lead-doped R3m InGaZnO$_{4}$ with a dopant concentration of 3.1×10²¹ cm⁻³ (25% of the gallium sites), crystal with Ga and Zn in separate layers, periodic array of neutral dopants, at the undoped r2SCAN lattice, no spin-orbit coupling by DFT (r2SCAN) (remark: not checked against measurements; its carriers are neither clearly free nor bound) => shift of the valence band edge on doping (aligned at the host's cores) -0.014 eV, spectral weight kept by the valence band edge 92 %, share of the valence band edge on Pb 0.2 %
Zn$_{2}$SnO$_{4}$ (P$_{4122}$) with H at 1.5×10²¹ cm⁻³ on 3.12% of O sites, periodic array of neutral dopants, site beside 3 Zn and 1 Sn, at the undoped r2SCAN lattice, site symmetry 1, no spin-orbit coupling by HSE06 on r2SCAN geometries (remark: not checked against measurements) => shift of the valence band edge on doping (aligned at the host's cores) -0.033 eV, spectral weight kept by the valence band edge 88 %, share of the valence band edge on H 0.1 %, shift of the conduction band edge on doping (aligned at the host's cores) 0.112 eV, spectral weight kept by the conduction band edge 93 %, share of the conduction band edge on H 2.6 %
F-43m InSb host with selenium incorporated at 1.56% of the antimony lattice positions (2.3×10²⁰ cm⁻³), periodic array of neutral dopants, at the undoped r2SCAN+rVV10 lattice, no spin-orbit coupling by DFT (r2SCAN) (remark: not checked against measurements) => shift of the valence band edge on doping (aligned at the host's cores) -0.031 eV, spectral weight kept by the valence band edge 98 %, share of the valence band edge on Se 0.4 %, shift of the conduction band edge on doping (aligned at the host's cores) -0.100 eV, spectral weight kept by the conduction band edge 92 %, share of the conduction band edge on Se 1.1 %
crystalline SiGe (F-43m) containing 6.25 Mg_Si impurities per hundred Si sites (1.5×10²¹ cm⁻³), ordered alloy, periodic array of neutral dopants, at the undoped r2SCAN lattice, no spin-orbit coupling by LAK on r2SCAN geometries (remark: not checked against measurements) => shift of the valence band edge on doping (aligned at the host's cores) 0.454 eV, spectral weight kept by the valence band edge 73 %, share of the valence band edge on Mg 2.9 %, shift of the conduction band edge on doping (aligned at the host's cores) 0.149 eV, spectral weight kept by the conduction band edge 94 %, share of the conduction band edge on Mg 0.8 %
crystalline GaSb (F-43m) containing 6.25 C_Sb impurities per hundred Sb sites (1.1×10²¹ cm⁻³), periodic array of neutral dopants, at the undoped r2SCAN+rVV10 lattice, no spin-orbit coupling by TASK on r2SCAN geometries (remark: not checked against measurements) => shift of the valence band edge on doping (aligned at the host's cores) 0.015 eV, spectral weight kept by the valence band edge 91 %, share of the valence band edge on C 2.3 %, shift of the conduction band edge on doping (aligned at the host's cores) -0.479 eV, spectral weight kept by the conduction band edge 80 %, share of the conduction band edge on C 5.4 %
cubic BN (F-43m) with Si/(Si+B) = 6.25% (5.3×10²¹ cm⁻³), periodic array of neutral dopants, at the undoped r2SCAN lattice, no spin-orbit coupling by TASK on r2SCAN geometries (remark: not checked against measurements) => shift of the valence band edge on doping (aligned at the host's cores) -0.203 eV, spectral weight kept by the valence band edge 99 %, share of the valence band edge on Si 1.3 %, shift of the conduction band edge on doping (aligned at the host's cores) -0.588 eV, spectral weight kept by the conduction band edge 98 %, share of the conduction band edge on Si 14 %
HfS2 (P-3m1) with Cl on 1.04% of the S sites (3.1×10²⁰ cm⁻³), bulk layered crystal, periodic array of neutral dopants, at the undoped r2SCAN+rVV10 lattice, no spin-orbit coupling by r2SCAN on r2SCAN+rVV10 geometries (remark: not checked against measurements) => shift of the valence band edge on doping (aligned at the host's cores) -0.029 eV, spectral weight kept by the valence band edge 98 %, share of the valence band edge on Cl 0.2 %, shift of the conduction band edge on doping (aligned at the host's cores) -0.028 eV, spectral weight kept by the conduction band edge 82 %, share of the conduction band edge on Cl 0.2 %
Ge (Fd-3m) with V on 3.12% of the Ge sites (1.4×10²¹ cm⁻³), periodic array of neutral dopants, at the undoped r2SCAN lattice, no spin-orbit coupling, conduction band edge taken at L by DFT (r2SCAN) (remark: not checked against measurements) => shift of the valence band edge on doping (aligned at the host's cores) -0.198 eV, spectral weight kept by the valence band edge 71 %, share of the valence band edge on V 17 %, spin splitting of the valence band edge (minority minus majority) 0.223 eV, shift of the conduction band edge on doping (aligned at the host's cores) 0.165 eV, spectral weight kept by the conduction band edge 75 %
InAlP2 (P-4m2) with Si on 3.12% of the In sites (3.4×10²⁰ cm⁻³), ordered alloy, periodic array of neutral dopants, at the undoped r2SCAN lattice, no spin-orbit coupling by LAK on r2SCAN geometries (remark: not checked against measurements) => shift of the valence band edge on doping (aligned at the host's cores) -0.017 eV, spectral weight kept by the valence band edge 97 %, share of the valence band edge on Si 0.1 %, shift of the conduction band edge on doping (aligned at the host's cores) -0.076 eV, spectral weight kept by the conduction band edge 89 %, share of the conduction band edge on Si 4.9 %
crystalline BP (F-43m) containing 3.12 Sn_B impurities per hundred B sites (1.3×10²¹ cm⁻³), periodic array of neutral dopants, at the undoped r2SCAN lattice, no spin-orbit coupling by HSE06 on r2SCAN geometries (remark: not checked against measurements) => shift of the valence band edge on doping (aligned at the host's cores) 0.036 eV, spectral weight kept by the valence band edge 94 %, share of the valence band edge on Sn 3.6 %, shift of the conduction band edge on doping (aligned at the host's cores) -0.145 eV, spectral weight kept by the conduction band edge 95 %, share of the conduction band edge on Sn 5.2 %
crystalline GaP (F-43m) containing 6.25 Se_P impurities per hundred P sites (1.5×10²¹ cm⁻³), periodic array of neutral dopants, at the undoped r2SCAN lattice, no spin-orbit coupling by LAK on r2SCAN geometries (remark: not checked against measurements) => shift of the valence band edge on doping (aligned at the host's cores) -0.113 eV, spectral weight kept by the valence band edge 98 %, share of the valence band edge on Se 3.6 %, shift of the conduction band edge on doping (aligned at the host's cores) -0.112 eV, spectral weight kept by the conduction band edge 84 %, share of the conduction band edge on Se 5.1 %
Sn-doped GaN (P63mc, 2.78% of N sites substituted, 1.2×10²¹ cm⁻³), periodic array of neutral dopants, at the undoped r2SCAN lattice, no spin-orbit coupling by LAK on r2SCAN geometries (remark: not checked against measurements) => shift of the valence band edge on doping (aligned at the host's cores) -0.112 eV, spectral weight kept by the valence band edge 79 %, share of the valence band edge on Sn 0.6 %, spin splitting of the valence band edge (minority minus majority) 0.014 eV, shift of the conduction band edge on doping (aligned at the host's cores) 0.067 eV, spectral weight kept by the conduction band edge 91 %
α-Ga$_{2}$O$_{3}$ (R-3c) with a 6.25% Ti fraction on the Ga sublattice (2.6×10²¹ cm⁻³), periodic array of neutral dopants, at the undoped r2SCAN lattice, site symmetry 1, no spin-orbit coupling by DFT (r2SCAN) (remark: not checked against measurements; another form is close in energy, and other methods may prefer it) => shift of the valence band edge on doping (aligned at the host's cores) -0.043 eV, spectral weight kept by the valence band edge 95 %, share of the valence band edge on Ti 0.4 %, spin splitting of the valence band edge (minority minus majority) 0.006 eV, shift of the conduction band edge on doping (aligned at the host's cores) 0.216 eV, spectral weight kept by the conduction band edge 94 %
F-43m AlAs host with oxygen incorporated at 1.56% of the arsenic lattice positions (3.4×10²⁰ cm⁻³), periodic array of neutral dopants, at the undoped r2SCAN lattice, site symmetry 3m, no spin-orbit coupling by TASK on r2SCAN geometries (remark: not checked against measurements) => shift of the valence band edge on doping (aligned at the host's cores) -0.009 eV, spectral weight kept by the valence band edge 94 %, share of the valence band edge on O 0.2 %, spin splitting of the valence band edge (minority minus majority) 0.006 eV, shift of the conduction band edge on doping (aligned at the host's cores) 0.036 eV, spectral weight kept by the conduction band edge 84 %
AlN (P63mc) with Se on 2.78% of the N sites (1.3×10²¹ cm⁻³), periodic array of neutral dopants, at the undoped r2SCAN lattice, site symmetry m, no spin-orbit coupling by LAK on r2SCAN geometries (remark: not checked against measurements) => shift of the valence band edge on doping (aligned at the host's cores) 0.032 eV, spectral weight kept by the valence band edge 89 %, share of the valence band edge on Se 8.1 %, spin splitting of the valence band edge (minority minus majority) 0.011 eV, shift of the conduction band edge on doping (aligned at the host's cores) -0.011 eV, spectral weight kept by the conduction band edge 74 %
Ta_Sn-doped Zn$_{2}$SnO$_{4}$ (P$_{4122}$) at 6.25% Sn-site occupancy, 7.7×10²⁰ cm⁻³, periodic array of neutral dopants, at the undoped r2SCAN lattice, no spin-orbit coupling by LAK on r2SCAN geometries (remark: not checked against measurements) => shift of the valence band edge on doping (aligned at the host's cores) -0.031 eV, spectral weight kept by the valence band edge 96 %, share of the valence band edge on Ta 0.0 %, shift of the conduction band edge on doping (aligned at the host's cores) 0.036 eV, spectral weight kept by the conduction band edge 99 %, share of the conduction band edge on Ta 0.5 %